First-principles data

## barium copper oxide (Ba2CuO3) in No. 71, Ge(Cu), substitution level 1/5
HSE06 results
D(E) averaged from about 0.4 eV below to about 0.4 eV above EF: 0.048 states/eV per atom

## Ta2NbWC2 in P3m1
HSE06 results
D(E) averaged from about 0.4 eV below to about 0.4 eV above EF: 0.276 states/eV per atom

## ordered PtSe1.5Te0.5 in No. 6
MS0 results
D(E) averaged from about 0.4 eV below to about 0.4 eV above EF: 0.278 states/eV per atom

## Y3Zn4Al7 in C2/m, Ga substituting for Zn (9-fold site), 1 in 12
BEEF-vdW results
D(E) averaged from about 0.4 eV below to about 0.4 eV above EF: 0.360 states/eV per atom

## Y4As3Te in No. 194, I(Te), substitution level 1/6
LDA results
D(E) averaged from about 0.4 eV below to about 0.4 eV above EF: 0.296 states/eV per atom

## Yb4As3 in I-43d, Lu substituting for Yb, 1 in 16
MS2 results
D(E) averaged from about 0.4 eV below to about 0.4 eV above EF: 0.538 states/eV per atom

## ScHfIrPd in F-43m
optB88-vdW results
D(E) averaged from about 0.4 eV below to about 0.4 eV above EF: 0.680 states/eV per atom

## perovskite KFeF3, O(F), 16.7% O doping
LDA results
D(E) averaged from about 0.4 eV below to about 0.4 eV above EF: 0.472 states/eV per atom
spin polarisation of the electronic states near the Fermi level: -88.61 %
net μ_spin per cell: 8.956 Bohr magnetons
highest spin moment of any atom: 4.006 Bohr magnetons

## MgTa3Fe8 in P3m1, neutral Fe vacancy (site 2 of 4), 36-atom cell
r2SCAN+rVV10 results
D(E) averaged from about 0.4 eV below to about 0.4 eV above EF: 0.734 states/eV per atom
spin polarisation of the electronic states near the Fermi level: 6.57 %
net μ_spin per cell: 45.22 Bohr magnetons
highest spin moment of any atom: 2.641 Bohr magnetons

## SrNi2Ge in P63/mmc, neutral Sr interstitial, 32-atom cell
HSE06 results
D(E) averaged from about 0.4 eV below to about 0.4 eV above EF: 0.449 states/eV per atom

## intermetallic Sc4NiCu2Ga in No. 166, V(Ga)^0, 32-site supercell
PBEsol results
D(E) averaged from about 0.4 eV below to about 0.4 eV above EF: 0.759 states/eV per atom

## yttrium hafnium phosphide (Y2HfP3) in No. 164, He(i)^0, 24-site supercell
AM05 results
D(E) averaged from about 0.4 eV below to about 0.4 eV above EF: 0.252 states/eV per atom

## indium selenide (In3Se4) in No. 166, Na(In) (6-fold site), substitution level 1/12
r2SCAN+D3(BJ) results
D(E) averaged from about 0.4 eV below to about 0.4 eV above EF: 0.100 states/eV per atom

## intermetallic SrFe2In3 in No. 63, Cd(In) (8-fold site), substitution level 1/12
PBEsol results
remark: not the ground state
D(E) averaged from about 0.4 eV below to about 0.4 eV above EF: 0.922 states/eV per atom
spin polarisation of the electronic states near the Fermi level: -47.04 %
net μ_spin per cell: 16.68 Bohr magnetons
highest spin moment of any atom: 2.256 Bohr magnetons

## cobalt hafnium silicide (Co2HfSi2) in No. 139, In(Hf), 11.1% In doping
r2SCAN+rVV10 results
D(E) averaged from about 0.4 eV below to about 0.4 eV above EF: 0.487 states/eV per atom

## zirconium titanium nitride (Zr3Ti4N7) in No. 166, C(N) (site 4 of 4), 4.76% C doping
r2SCAN+rVV10 results
D(E) averaged from about 0.4 eV below to about 0.4 eV above EF: 0.369 states/eV per atom

## zirconium tungsten aluminum carbide (Zr3W3Al2C4) in No. 156, Ti(Zr) (site 2 of 3), substitution level 1/12
HSE03 results
D(E) averaged from about 0.4 eV below to about 0.4 eV above EF: 0.354 states/eV per atom

## manganese titanium chromium telluride (Mn2TiCrTe6) in No. 146, Sn(Mn) (next to 6 Te and 1 Ti), substitution level 1/8
LDA results
D(E) averaged from about 0.4 eV below to about 0.4 eV above EF: 0.620 states/eV per atom
spin polarisation of the electronic states near the Fermi level: 2.39 %
net μ_spin per cell: 6.485 Bohr magnetons
highest spin moment of any atom: 3.842 Bohr magnetons

## TaMo2 in I4/mmm, neutral Ta-on-Mo antisite, 27-atom cell
PBEsol results
D(E) averaged from about 0.4 eV below to about 0.4 eV above EF: 0.493 states/eV per atom

## technetium bromide (TcBr3) in No. 59, W(Tc), 25% W doping
r²SCAN results
D(E) averaged from about 0.4 eV below to about 0.4 eV above EF: 0.769 states/eV per atom

## B2 Mo0.5W0.5, Pb(Mo), 12.5% Pb doping
PBEsol results
D(E) averaged from about 0.4 eV below to about 0.4 eV above EF: 0.554 states/eV per atom

## intermetallic VMo6 in No. 12
vdW-DF2 results
D(E) averaged from about 0.4 eV below to about 0.4 eV above EF: 0.621 states/eV per atom

## intermetallic Ti12PtIn3 in No. 123, V(In)^0 (site 2 of 2), 32-site supercell
PBEsol results
D(E) averaged from about 0.4 eV below to about 0.4 eV above EF: 1.470 states/eV per atom

## ordered Zr3Ga0.5Al0.5 in No. 187
r²SCAN results
D(E) averaged from about 0.4 eV below to about 0.4 eV above EF: 0.813 states/eV per atom